With rev-vdW-DF2, we obtain for an ordered monolayer of the thiol C12H26S (R-SH → RS* + ½ H2, R = dodecyl) on unmodified platinum (111) (remark: not checked against measurements; a small difference, which magnifies errors) an incremental reaction energy per added molecule (3.75 → 4.28 nm⁻², negative if exothermic) of -2.0 eV and an incremental reaction energy per added molecule (4.28 → 5.00 nm⁻², negative if exothermic) of -1.4 eV.

Calculations on the gas-phase reaction GeH2F2 → GeH2F + F with a collision-limit estimate on CCSD(T)//PBE0-D3(BJ) (remark: not checked against measurements) yield a log10 of an upper bound on the high-pressure rate constant in s⁻¹ at 200 °C of -42.3, a log10 of an upper bound on the high-pressure rate constant in s⁻¹ at 300 °C of -31.8 and a log10 of an upper bound on the high-pressure rate constant in s⁻¹ at 400 °C of -24.5.

Calculations on Mo(PF₃)₆ adsorbed on the Mo (110) facet with optB88-vdW//rev-vdW-DF2 (remark: the same calculation in rev-vdW-DF2 missed its lab check) yield a ΔE_ads (negative for stable adsorption) of -0.65 eV and a ΔEf [Mo(s), HF(g), PH₃(g), H₂(g) reference] of -13.05 eV.

Calculations on EtCOOH adsorbed on bare Rh(111) (coverage 1.01 per nm², intact) with vdW-DF2 (remark: the same calculation in r2SCAN+rVV10 missed its lab check) yield a binding energy to the surface (negative if bound) of -0.63 eV.

With ωB97M-V//r2SCAN+rVV10, we obtain for the reaction O-GaEt2* + H2O → O-GaEt(OH)* + C2H6 (co-reactant's ligand exchange; following O-H* + GaEt3 → O-GaEt2* + C2H6; the grafted Ga is bonded to two O of the surface) on amorphous InGaZnO₄ with 6.9 OH groups per square nanometer (1.16 nm² cell) (remark: not checked against measurements; one patch of a glass that a learned potential made; other bonds change too) a binding energy before reaction (negative if bound) of -0.83 eV.

Calculations on a complex of an oxygen vacancy and gallium substituting for tin (V_{O}–Ga_{Sn}) in tetragonal rutile SnO₂ (in its lowest form at each charge) with DFT-HSE06 (remark: not checked against measurements) yield a V_rel (q = +1, EF = VBM) of -3.4 Å^3, a relaxation volume ΔV_rel of the +1 charge state, Fermi energy at the conduction band edge of 5.4 Å^3, a linear strain dependence of the formation energy under in-plane biaxial tension on (001), defect charge +1, Fermi level pinned at the valence band edge of 74 meV/% and a formation energy change per unit tensile strain under [100] uniaxial stress, q = +1, EF at the valence band maximum of 15 meV/%.

With optB86b-vdW on r2SCAN geometries, we obtain for manganese diffusing by the vacancy mechanism in tantalum nitride (Ta₂N) [P3̄1m] (on Ta's site, paired with a vacancy of Ta) a μ(Mn) at the transition state of 1.44 μB.

With r2SCAN+rVV10//rev-vdW-DF2, we obtain for the reaction H2* + I* → HI* + H* on Si-terminated tetragonal MoSi2(112) (remark: not checked against measurements) a ΔE of reaction with adsorbates at infinite separation of 0.79 eV.